First-principles data

[PBEsol] In2ScSbSe3Te3 (Imm2) (remark: doubtful: the cell and its end members may not have kept one structure): energy of mixing from In2Sb2Se3Te3 and In2Sc2Se3Te3 in the Imm2 structure = 19.41 meV/atom